Computed values

elementary step Al(CH<sub>3</sub>CH(CH<sub>2</sub>)CH<sub>3</sub>)(acac)_ad → Al(acac)_ad + CH<sub>3</sub>CH(CH<sub>2</sub>)CH<sub>3</sub>_ad on the Al/Co-terminated (110) face of CoAl, acac: acetylacetonate / r²SCAN+rVV10//rev-vdW-DF2 (remark: this method puts whole depositions too far uphill; the program warned about an electronic state; the slab's lower magnetic state isn't used) / energy of reaction with all species adsorbed separately: 0.14 eV
moly disilicide (I4/mmm, No. 139), isolated 1.78 nm thick (101) slab, slab of 18 atomic layers cleaved to leave Si 0.99 Å above the underlying Mo plane on each face / PBEsol on rescaled r²SCAN geometries (remark: this method missed its lab check on elements' work functions) / electron work function: 5.04 eV
perovskite-type CaTiO<sub>3</sub> with 2 La and 1 vacancy, both on the Ca sublattice, per 8 formula units, lowest arrangement found, stress-free, space group Pmm2, pseudocubic axes a ≤ b ≤ c / r²SCAN+rVV10 (remark: not checked against measurements; the perovskite cell's tilts and polarity may come from its cation order) / mean octahedron–anion–octahedron bond angle: 156.1 deg
pristine (100) surface of TiN, reaction MoCl5 → MoCl4* + Cl* at a full inhibitor layer of CF3COOH (bound by CF3COOH → C2O2F3* + ½ H2; 5.6 per nm²), less one molecule per cell,, lateral cell area: 1.78 nm² / r²SCAN+rVV10 (remark: not checked against measurements) / ΔE<sub>TS</sub> (vs. separated reactants): -1.77 eV / change in transition-state energy on inhibition, inhibited minus uninhibited, most favourable site on each surface: 3.86 eV / reaction energy before product desorption, relative to the separated reactants: -1.79 eV
*BHN(CH<sub>3</sub>)<sub>2</sub> → *BN(CH<sub>3</sub>)<sub>2</sub> + *H over Mo(110) / r²SCAN+rVV10//rev-vdW-DF2 (remark: the same calculation in rev-vdW-DF2 missed its lab check) / activation barrier relative to the adsorbed reactant: 0.30 eV
interfacial O in the Ir(111)/Si<sub>3</sub>N<sub>4</sub>(0001) coincidence interface (beta polymorph of Si<sub>3</sub>N<sub>4</sub>), one solute per 1.60 nm² of interface, lattice-matched at 25:3 surface cells with a 30° twist, mismatch strain of 3.2% and 3.2% taken up by Si<sub>3</sub>N<sub>4</sub> / DFT (r2SCAN) (remark: this method missed its lab check; an idealized interface, with no sites tried inside the Si3N4; includes a transfer of charge that parted faces wouldn't have) / Rice-Wang ΔW<sub>sep</sub> per solute, solute retained on the cleaved Si<sub>3</sub>N<sub>4</sub> surface (< 0 embrittling): 1.15 eV / ΔW<sub>sep</sub> (solute on the Si<sub>3</sub>N<sub>4</sub> fracture surface): 0.12 J/m²
gaseous TeMeCl, name: chloro(methyl)tellurium / ωB97M-V without VV10//ωB97X-D3(BJ) / μ<sub>tot</sub>: 2.45 D
the reaction (CH3)3CN* → CH3C(CH2)(CH3)N* + H* on Mo/N-terminated β-Mo2N(001) / optB88-vdW//rev-vdW-DF2 (remark: not checked against measurements) / energy of reaction with all species adsorbed separately: 0.02 eV
gaseous CClI, name: chloroiodomethylene / PBE0-D3(BJ)//ωB97X-D3(BJ) / ΔE<sub>elec</sub>(triplet − singlet): 0.37 eV
diamond cubic Si (Fd-3m), N on Si's site next to Sn on Si's site, charge 0, spin 1/2, about C3v symmetry, nucleus: Si with 4 Si at 2.35 to 2.36 Å, 7.78 Å from the atom with the most spin, mean of 3 alike / r²SCAN on HSE06 geometries (remark: the isotropic part lacks core polarization) / Fermi-contact hyperfine coupling a for silicon-29: -7.66 MHz / anisotropic HF interaction constant b for ²⁹Si (defined by A∥ = a + 2b): -0.66 MHz
a regular Si-Si bond with added 2 F near the interface of SiO2 on Si(001) (model 2), 1.9 Å into the Si from interface 1 / DFT (r2SCAN) (remark: one site in one model; the defect moves or rebonds away from this site; not checked against measurements) / total binding energy with respect to 2 isolated F atoms (positive = stable), with the charge state held at +1: 8.27 eV
freestanding monolayer h-BN with Cd substituted at the B site / r²SCAN+rVV10 (remark: the electrons may not be bound; the conduction band edge is a weakly bound state; such values missed their lab check) / charge-state transition level (1-/2-) under the CBM: -0.67 eV
wurtzite Al0.67Sc0.33N with La on 12.5% of the cation sites, stress-free, one quasi-random Al26Sc16La6N48 cell / hybrid DFT (HSE06) (remark: the same calculation in r2SCAN+rVV10 missed its lab check) / squared thickness-mode coupling factor k_t²: 14.6 %
*Ir(CH<sub>2</sub>CHCH<sub>2</sub>) → *Ir(CH<sub>2</sub>CCH<sub>2</sub>) + *H over Ir(211) / RPBE//rev-vdW-DF2 (remark: this method puts whole depositions too far uphill) / energy of reaction with all species adsorbed separately: 0.01 eV
aqueous cleavage of the Ge-H bond of GeH(GeH3)2-H (a cluster model of germanium) by HO2⁻ (keeping its O-O bond), with 3 extra water molecules treated explicitly, 1 mol L⁻¹ etchant, direct pathway involving no adduct / ωB97M-V/SMD//B3LYP-D4 (remark: this method missed its lab check; the change with temperature is unreliable; ωB97M-V's barriers for Ge and SiGe are far above those from measured etch rates) / ΔG‡ at 80 °C (maximum rise in G from the reactants or any prior minimum): 142.5 kJ/mol / log10 of the Eyring rate constant per bond (s⁻¹) at 80 °C and 1 M etchant: -8.2
wurtzite gallium(III) nitride, Ga-site Li, lowest-energy structure taken separately for each charge / hybrid DFT (HSE06) (remark: not checked against measurements) / lowest eigenvalue of the elastic dipole tensor in charge state -1, with the Fermi level at the VBM (positive for lattice expansion): 2.2 eV / intermediate principal value of the elastic dipole tensor (positive = expansive) for charge state -1, Fermi level at the VBM: 3.6 eV / largest eigenvalue of the defect force-dipole tensor at charge -1, with the Fermi level at the valence band edge (positive when the defect expands the lattice): 3.6 eV